DFT results

Compound; Symmetry; Case; Method; Remark; Result
CuAl2; I4/mcm; titanium-for-aluminum substitution (Ti_Al), chemical potentials bounded by the elemental phases or spontaneous vacancy formation, competing compounds not considered; PBEsol on r2SCAN geometries; not checked against measurements; "solution energy of Ti under Cu-rich conditions, relative to bulk Ti -0.45 eV; solution energy of Ti under Al-rich conditions, relative to bulk Ti -0.19 eV"
Si27C18O45H54 model of organosilicate glass (SiCOH) with a methyl-to-silicon ratio of 2:3; -; one CH4 molecule, lowest-energy site in one cell, centered 2.58 Å from the nearest atom of the pristine glass, shortest H–H contact 2.34 Å; rev-vdW-DF2 on r2SCAN+rVV10 geometries; "not checked against measurements; the glass is a bond-switching model"; insertion energy (from the gas phase, negative when bound) -0.17 eV
interstitial Re in amorphous WN; -; initial guess: largest voids, structure relaxed, mean across sites; RPBE on r2SCAN geometries; "not checked against measurements; a learned potential made the glass; the glass settled further at some sites"; E_sol (ref. bulk Re) 1.10 eV
BPSG (Si28B6P4O75 model, Si:B:P = 14:3:2); -; one HF molecule, at the minimum-energy site of one simulation cell, centre 2.08 Å from the closest atom of the guest-free glass, closest contact H···O = 1.31 Å; PBE0-D3(BJ) on r2SCAN+rVV10 geometries; "not checked against measurements; the glass is a bond-switching model; for the intact gas, which may also react with the glass"; insertion energy (from the gas phase, negative when bound) -0.60 eV
RuTi; Pm-3m; copper-for-titanium substitution (Cu_Ti), chemical potentials bounded by the elemental phases or spontaneous vacancy formation, competing compounds not considered; DFT-r2SCAN; "not checked against measurements; may not be converged with the cell's size"; "solution energy of Cu under Ru-rich conditions, relative to bulk Cu 0.31 eV; solution energy of Cu under Ti-rich conditions, relative to bulk Cu 2.01 eV"
hydrogenated amorphous silicon carbide (a-SiC:H, 42 at.% H, Si40C44H60 cell); -; one CO2 molecule, at the minimum-energy site of one simulation cell, centre 2.87 Å from the closest atom of the guest-free glass, closest contact O···H = 2.44 Å; r2SCAN on r2SCAN+rVV10 geometries; "not checked against measurements; the glass is a bond-switching model; for the intact gas, which may also react with the glass"; insertion energy (from the gas phase, negative when bound) -0.11 eV
WN; Pm-3m; Co on N's site; DFT-r2SCAN; not checked against measurements; dissolution energy of Co with bulk Co and N2 as reference states 2.66 eV
Pt; Fm-3m; B trapped at a vacancy, B next to 5 Pt, including the vacancy's formation, B taken from α-rhombohedral B; RPBE on rescaled r2SCAN geometries; "not checked against measurements; run without spin, though r2SCAN would give the crystal moments"; energy of solution ΔE_sol (ZPE not included) -0.02 eV
TiC; Fm-3m; manganese-for-titanium substitution (Mn_Ti), chemical potentials bounded by the elemental phases or spontaneous vacancy formation, competing compounds not considered; DFT-r2SCAN; not checked against measurements; "solution energy of Mn under Ti-rich conditions, relative to bulk Mn 1.28 eV; solution energy of Mn under C-rich conditions, relative to bulk Mn 0.48 eV"
TiN; Fm-3m; F bound to the N vacancy, F adjacent to 6 Ti and 12 N, including the cost of creating the vacancy, HF as F source with H2 as by-product, elemental reservoir for the removed N; r2SCAN+rVV10 on rescaled r2SCAN geometries; not checked against measurements; "energy of solution ΔE_sol (ZPE not included) 2.65 eV; dissolution energy with r2SCAN zero-point correction 2.58 eV"
hydrogenated amorphous silicon carbonitride (SiCN:H) with 21% H (modelled as Si46N32C26H28); -; one Ar atom, at one cell's lowest site, centred 2.54 Å from the nearest atom of the undisturbed glass, closest contact Ar to H 2.57 Å; r2SCAN on r2SCAN+rVV10 geometries; "not checked against measurements; the glass is a bond-switching model"; insertion energy (from the gas phase, negative when bound) -0.07 eV
TiAlN2; I41/amd; platinum-for-aluminum substitution (Pt_Al), chemically ordered alloy; RPBE on r2SCAN geometries; not checked against measurements; heat of solution of platinum (references: bulk Pt and bulk Al) 5.32 eV
interstitial Cu in amorphous GeSe2; -; charge state q = -1, electron chemical potential at midgap, average over the cells' most stable sites; DFT-r2SCAN; "not checked against measurements; a learned potential made the glass; the guest binds to a flaw of the glass in some cells"; "E_sol (ref. bulk Cu) 0.04 eV; insertion energy relative to an isolated Cu atom -3.86 eV"
WC; P-6m2; sodium-for-tungsten substitution (Na_W), chemical potentials bounded by the elemental phases or spontaneous vacancy formation, competing compounds not considered; RPBE on r2SCAN geometries; "not checked against measurements; may not be converged with the cell's size"; "solution energy of Na under W-rich conditions, relative to bulk Na 6.40 eV; solution energy of Na under C-rich conditions, relative to bulk Na 5.99 eV"
TiSi; Pnma; B bound to the Ti vacancy, B next to 3 Si and 6 Ti, host Si displaced off the lattice sites, including the vacancy's formation, B taken from α-rhombohedral B, removed Ti referred to the pure element; PBEsol on rescaled r2SCAN geometries; not checked against measurements; energy of solution ΔE_sol (ZPE not included) 3.36 eV
single Co impurity atom in a borosilicate glass of composition four B to 15 Si; -; q = 0, ensemble mean over amorphous models, lowest-energy site in each; DD-PBE0 on r2SCAN geometries; "not checked against measurements; the glass is a bond-switching model; this method may prefer other sites"; insertion energy relative to an isolated Co atom 0.21 eV